When a surface Hf atom (bonded to 5 O and N, and to O of the adsorbate; 1.2 Å below the adsorbate-free surface's top heavy atom) beside reacted CoCp(CO)2 (turned into C7H7CoNO2 (with NH2 from the slab, on Hf)) on aminated m-HfO2(001) with 3.8 bridging NH2/nm² and 3.8 bridging OH/nm² (coverage 0.95 per nm²) is calculated with r2SCAN on r2SCAN+rVV10 geometries (remark: the surface is metastable, as it has a lower form; other products may be lower), the Bader charge of Hf (ground state) is 2.62 e.

When the reaction O-H* + O-La(OH)2* → (O)2La(OH)* + H2O (condensation; following O-H* + LaCp3 → O-La(C5H5)2* + CpH and then O-La(C5H5)2* + H2O → O-La(C5H5)(OH)* + CpH and then O-La(C5H5)(OH)* + H2O → O-La(OH)2* + CpH; the grafted La is bonded to two O and three OH of the surface) on OH-functionalized amorphous SiO2 (4.1 groups/nm²) (1.45 nm² cell) is calculated with r2SCAN+rVV10 (remark: one patch of a glass that a learned potential made; other bonds change too), the change in the cell's outward dipole (at the transition state, from the surface before the step) is 0.16 e Å, the highest occupied level of the slab (after the step, with any gaseous product gone, relative to vacuum) is -7.07 eV, the lowest unoccupied level of the slab (after the step, with any gaseous product gone, relative to vacuum) is -1.57 eV and the change in the cell's outward dipole (after the step, with any gaseous product gone, from the surface before the step) is 0.25 e Å.